Relaxed structures from a DFT study of SiH2Cl2 adsorbed on InP(100)-(2×2), ending in P dimers with one H each

They can include metastable forms and reference structures, such as a clean host or a free molecule. Learned potentials proposed many of the starting structures, and made any amorphous part.

A slab (Cl2H10In32P40Si), relaxed in r2SCAN+rVV10 with the first 36 atoms held:
85
Lattice="11.7716 0 0 0 11.7716 0 0 0 35" pbc="T T F"
H 9.888 3.954 5
H 4.827 4.875 5
H 4.002 9.84 5
H 10.713 10.761 5
P 0.841 0.858 5.992
P 7.988 2.084 5.992
P 6.727 6.744 5.992
P 2.102 7.97 5.992
P 9.548 3.659 6.342
P 5.167 5.169 6.342
P 3.662 9.545 6.342
P 11.052 11.055 6.342
In 8.865 0.208 7.516
In 11.735 2.735 7.516
In 6.096 2.969 7.502
In 8.619 5.86 7.502
In 2.979 6.093 7.516
In 5.849 8.621 7.516
In 0.21 8.854 7.502
In 2.733 11.746 7.502
P 4.414 1.472 8.81
P 10.3 7.357 8.81
P 1.472 4.414 8.851
P 7.357 10.3 8.851
P 7.357 4.414 9.139
P 1.472 10.3 9.139
P 10.3 1.472 9.177
P 4.414 7.357 9.177
In 0 0 10.48
In 5.886 0 10.48
In 2.943 2.943 10.48
In 8.829 2.943 10.48
In 0 5.886 10.48
In 5.886 5.886 10.48
In 2.943 8.829 10.48
In 8.829 8.829 10.48
P 4.469 4.344 11.945
P 10.246 4.485 11.946
P 10.355 10.23 11.946
P 4.359 10.372 11.947
P 1.543 1.416 11.958
P 7.285 1.526 11.956
P 7.428 7.303 11.958
P 1.4 7.413 11.956
In 0.008 2.964 13.246
In 2.936 5.867 13.244
In 5.893 8.85 13.247
In 8.819 11.75 13.244
In 2.97 0.006 13.595
In 5.853 2.931 13.591
In 8.857 5.892 13.592
In 11.751 8.829 13.591
P 10.302 1.468 14.61
P 4.409 7.362 14.614
P 1.476 4.413 14.659
P 7.353 10.306 14.662
P 7.353 4.41 15.126
P 1.474 10.301 15.14
P 4.414 1.469 15.189
P 10.305 7.362 15.177
In 11.703 0.251 16.343
In 8.888 2.686 16.327
In 5.816 6.133 16.328
In 2.691 3.008 16.383
In 0.26 5.83 16.367
In 3.018 8.583 16.354
In 8.581 8.896 16.368
In 6.134 11.701 16.394
P 11.022 3.683 17.507
P 3.67 5.169 17.527
P 5.183 9.522 17.536
P 9.555 11.057 17.528
P 8 0.853 17.892
P 0.802 2.12 17.872
P 2.113 6.735 17.893
P 6.737 7.956 17.878
H 10.675 3.996 18.844
H 4.019 4.855 18.862
H 4.848 9.823 18.877
H 9.904 10.742 18.864
Cl 1.75 10.556 19.227
Cl 4.134 1.163 19.257
Si 2.748 0.153 20.382
H 1.787 1.109 20.947
H 3.494 11.164 21.399

A slab (Cl2H10In32P40Si), relaxed in r2SCAN+rVV10 with the first 36 atoms held:
85
Lattice="11.7716 0 0 0 11.7716 0 0 0 35" pbc="T T F"
H 9.888 3.954 5
H 4.827 4.875 5
H 4.002 9.84 5
H 10.713 10.761 5
P 0.841 0.858 5.992
P 7.988 2.084 5.992
P 6.727 6.744 5.992
P 2.102 7.97 5.992
P 9.548 3.659 6.342
P 5.167 5.169 6.342
P 3.662 9.545 6.342
P 11.052 11.055 6.342
In 8.865 0.208 7.516
In 11.735 2.735 7.516
In 6.096 2.969 7.502
In 8.619 5.86 7.502
In 2.979 6.093 7.516
In 5.849 8.621 7.516
In 0.21 8.854 7.502
In 2.733 11.746 7.502
P 4.414 1.472 8.81
P 10.3 7.357 8.81
P 1.472 4.414 8.851
P 7.357 10.3 8.851
P 7.357 4.414 9.139
P 1.472 10.3 9.139
P 10.3 1.472 9.177
P 4.414 7.357 9.177
In 0 0 10.48
In 5.886 0 10.48
In 2.943 2.943 10.48
In 8.829 2.943 10.48
In 0 5.886 10.48
In 5.886 5.886 10.48
In 2.943 8.829 10.48
In 8.829 8.829 10.48
P 4.47 4.343 11.947
P 10.246 4.485 11.946
P 10.355 10.229 11.946
P 4.36 10.372 11.946
P 1.542 1.417 11.959
P 7.286 1.526 11.956
P 7.429 7.302 11.958
P 1.4 7.412 11.955
In 0.008 2.965 13.249
In 2.93 5.862 13.242
In 5.896 8.852 13.245
In 8.82 11.751 13.245
In 2.969 0.005 13.594
In 5.861 2.937 13.593
In 8.859 5.893 13.593
In 11.742 8.819 13.591
P 10.297 1.472 14.613
P 4.408 7.36 14.604
P 1.464 4.423 14.664
P 7.363 10.297 14.661
P 7.362 4.412 15.137
P 1.468 10.297 15.133
P 4.416 1.472 15.182
P 10.304 7.355 15.184
In 11.7 0.249 16.336
In 8.903 2.691 16.348
In 5.807 6.131 16.32
In 3.004 8.57 16.334
In 2.686 3.007 16.369
In 0.247 5.822 16.399
In 8.591 8.896 16.381
In 6.146 11.71 16.372
P 11.057 3.648 17.531
P 3.669 5.168 17.522
P 5.148 9.554 17.517
P 9.553 11.058 17.535
P 7.995 0.853 17.895
P 0.84 2.08 17.884
P 2.118 6.736 17.896
P 6.7 7.985 17.853
H 10.722 3.949 18.872
H 4.023 4.853 18.856
H 7.992 5.341 18.906
H 4.809 9.857 18.858
H 9.898 10.742 18.87
Cl 10.14 7.211 19.314
Si 8.606 6.05 20.046
H 7.686 6.887 20.824
Cl 9.404 4.641 21.296

A slab (Cl2H10In32P40Si), relaxed in r2SCAN+rVV10 with the first 36 atoms held:
85
Lattice="11.7716 0 0 0 11.7716 0 0 0 35" pbc="T T F"
H 9.888 3.954 5
H 4.827 4.875 5
H 4.002 9.84 5
H 10.713 10.761 5
P 0.841 0.858 5.992
P 7.988 2.084 5.992
P 6.727 6.744 5.992
P 2.102 7.97 5.992
P 9.548 3.659 6.342
P 5.167 5.169 6.342
P 3.662 9.545 6.342
P 11.052 11.055 6.342
In 8.865 0.208 7.516
In 11.735 2.735 7.516
In 6.096 2.969 7.502
In 8.619 5.86 7.502
In 2.979 6.093 7.516
In 5.849 8.621 7.516
In 0.21 8.854 7.502
In 2.733 11.746 7.502
P 4.414 1.472 8.81
P 10.3 7.357 8.81
P 1.472 4.414 8.851
P 7.357 10.3 8.851
P 7.357 4.414 9.139
P 1.472 10.3 9.139
P 10.3 1.472 9.177
P 4.414 7.357 9.177
In 0 0 10.48
In 5.886 0 10.48
In 2.943 2.943 10.48
In 8.829 2.943 10.48
In 0 5.886 10.48
In 5.886 5.886 10.48
In 2.943 8.829 10.48
In 8.829 8.829 10.48
P 4.47 4.343 11.947
P 10.246 4.485 11.946
P 10.355 10.229 11.946
P 4.36 10.372 11.946
P 1.542 1.417 11.959
P 7.286 1.526 11.956
P 7.429 7.301 11.958
P 1.399 7.412 11.954
In 0.008 2.964 13.249
In 2.93 5.861 13.242
In 5.896 8.851 13.245
In 8.82 11.751 13.245
In 2.97 0.005 13.594
In 5.862 2.937 13.593
In 8.859 5.893 13.594
In 11.742 8.818 13.591
P 10.297 1.472 14.614
P 4.408 7.36 14.603
P 1.464 4.422 14.664
P 7.363 10.297 14.661
P 7.362 4.412 15.137
P 1.468 10.297 15.132
P 4.417 1.472 15.182
P 10.304 7.354 15.185
In 11.7 0.247 16.335
In 8.903 2.69 16.349
In 5.806 6.131 16.32
In 3.003 8.57 16.334
In 2.687 3.007 16.369
In 0.246 5.82 16.399
In 8.59 8.895 16.381
In 6.146 11.71 16.372
P 11.059 3.645 17.531
P 3.668 5.168 17.522
P 5.147 9.553 17.516
P 9.553 11.057 17.535
P 7.996 0.852 17.896
P 0.842 2.077 17.883
P 2.117 6.736 17.896
P 6.699 7.985 17.853
H 10.726 3.947 18.871
H 4.022 4.853 18.856
H 7.926 5.294 18.882
H 4.808 9.857 18.856
H 9.899 10.74 18.87
Cl 10.092 7.135 19.326
Si 8.543 5.981 20.035
H 7.628 6.816 20.82
Cl 9.317 4.544 21.268

A slab (Cl2H10In32P40Si), relaxed in r2SCAN+rVV10 with the first 36 atoms held:
85
Lattice="11.7716 0 0 0 11.7716 0 0 0 35" pbc="T T F"
H 9.888 3.954 5
H 4.827 4.875 5
H 4.002 9.84 5
H 10.713 10.761 5
P 0.841 0.858 5.992
P 7.988 2.084 5.992
P 6.727 6.744 5.992
P 2.102 7.97 5.992
P 9.548 3.659 6.342
P 5.167 5.169 6.342
P 3.662 9.545 6.342
P 11.052 11.055 6.342
In 8.865 0.208 7.516
In 11.735 2.735 7.516
In 6.096 2.969 7.502
In 8.619 5.86 7.502
In 2.979 6.093 7.516
In 5.849 8.621 7.516
In 0.21 8.854 7.502
In 2.733 11.746 7.502
P 4.414 1.472 8.81
P 10.3 7.357 8.81
P 1.472 4.414 8.851
P 7.357 10.3 8.851
P 7.357 4.414 9.139
P 1.472 10.3 9.139
P 10.3 1.472 9.177
P 4.414 7.357 9.177
In 0 0 10.48
In 5.886 0 10.48
In 2.943 2.943 10.48
In 8.829 2.943 10.48
In 0 5.886 10.48
In 5.886 5.886 10.48
In 2.943 8.829 10.48
In 8.829 8.829 10.48
P 1.537 1.43 11.938
P 10.344 10.234 11.94
P 4.379 10.357 11.936
P 7.291 1.523 11.966
P 4.463 4.358 11.963
P 10.25 4.48 11.953
P 7.411 7.311 11.967
P 1.411 7.395 11.953
In 11.763 2.937 13.257
In 2.966 5.905 13.289
In 5.861 8.823 13.291
In 8.832 11.76 13.271
In 2.981 0.016 13.531
In 5.861 2.94 13.593
In 8.843 5.891 13.578
In 11.757 8.822 13.551
P 10.345 1.424 14.664
P 1.508 4.372 14.651
P 4.303 7.47 14.727
P 7.371 10.276 14.666
P 1.461 10.344 15.016
P 7.358 4.421 15.138
P 4.426 1.437 15.169
P 10.3 7.368 15.163
In 8.888 2.655 16.324
In 0.115 5.683 16.282
In 5.827 6.195 16.291
In 11.759 0.158 16.441
In 2.664 2.906 16.373
In 8.593 8.9 16.409
In 6.163 11.691 16.379
In 2.954 8.897 16.553
P 3.76 5.041 17.5
P 11.028 3.599 17.556
P 2.178 6.606 17.596
P 5.234 9.56 17.621
P 9.557 11.051 17.569
P 7.996 0.848 17.904
P 0.833 2.066 17.943
P 6.746 7.949 17.917
Cl 1.493 9.916 18.474
H 10.719 3.994 18.879
H 3.99 4.843 18.883
H 9.888 10.732 18.906
H 4.936 9.901 18.96
Si 1.663 6.864 19.769
H 0.308 7.435 19.867
H 2.696 7.637 20.484
Cl 1.596 4.982 20.622

A slab (Cl2H10In32P40Si), relaxed in r2SCAN+rVV10 with the first 36 atoms held:
85
Lattice="11.7716 0 0 0 11.7716 0 0 0 35" pbc="T T F"
H 9.888 3.954 5
H 4.827 4.875 5
H 4.002 9.84 5
H 10.713 10.761 5
P 0.841 0.858 5.992
P 7.988 2.084 5.992
P 6.727 6.744 5.992
P 2.102 7.97 5.992
P 9.548 3.659 6.342
P 5.167 5.169 6.342
P 3.662 9.545 6.342
P 11.052 11.055 6.342
In 8.865 0.208 7.516
In 11.735 2.735 7.516
In 6.096 2.969 7.502
In 8.619 5.86 7.502
In 2.979 6.093 7.516
In 5.849 8.621 7.516
In 0.21 8.854 7.502
In 2.733 11.746 7.502
P 4.414 1.472 8.81
P 10.3 7.357 8.81
P 1.472 4.414 8.851
P 7.357 10.3 8.851
P 7.357 4.414 9.139
P 1.472 10.3 9.139
P 10.3 1.472 9.177
P 4.414 7.357 9.177
In 0 0 10.48
In 5.886 0 10.48
In 2.943 2.943 10.48
In 8.829 2.943 10.48
In 0 5.886 10.48
In 5.886 5.886 10.48
In 2.943 8.829 10.48
In 8.829 8.829 10.48
P 10.26 4.464 11.938
P 7.418 7.306 11.936
P 10.346 10.244 11.937
P 1.53 1.441 11.968
P 7.292 1.518 11.969
P 4.454 4.348 11.964
P 1.421 7.398 11.95
P 4.369 10.365 11.954
In 0.034 3.001 13.303
In 2.892 5.828 13.292
In 5.933 8.871 13.257
In 8.81 11.734 13.281
In 8.845 5.88 13.534
In 11.743 8.81 13.538
In 2.974 0.027 13.569
In 5.858 2.934 13.593
P 10.325 1.454 14.622
P 4.463 7.317 14.587
P 7.421 10.237 14.727
P 1.349 4.539 14.791
P 7.389 4.4 15.128
P 10.259 7.373 15.061
P 1.456 10.309 15.09
P 4.408 1.473 15.188
In 3.138 8.722 16.2
In 8.907 2.653 16.346
In 2.622 2.993 16.328
In 5.909 6.164 16.331
In 11.695 0.22 16.372
In 6.173 11.705 16.356
In 8.679 8.811 16.521
In 11.656 5.867 16.62
P 3.77 5.097 17.511
P 5.193 9.557 17.54
P 11.028 3.555 17.631
P 2.209 6.687 17.563
P 9.563 11.044 17.581
P 7.996 0.838 17.908
P 0.864 2.04 17.923
P 6.711 7.974 17.948
Cl 10.458 7.2 18.508
H 3.982 4.915 18.901
H 4.754 9.845 18.853
H 9.928 10.77 18.92
H 10.654 3.818 18.968
Cl 1.562 9.462 19.486
Si 2.187 7.502 19.647
H 3.573 7.507 20.168
H 1.272 6.779 20.551
